Calculated properties

Formula	Symmetry	Method	Remark	Mixing energy relative to ZnTe and ZnO in the F-43m structure [meV/atom]
Zn4Te3O	P-43m	revTPSS	doubtful: it includes the strain energy of another functional's geometry	180.8